## C diffusion along the Σ9 (221)[1-10] symmetric tilt grain boundary in fcc Cu
DFT-PBEsol results
remark: the same calculation in r2SCAN missed its lab check
excess energy of C on a substitutional site over the most favorable C configuration there: 0.68 eV
relative energy of interstitial C, referenced to the most stable C state there: 0.00 eV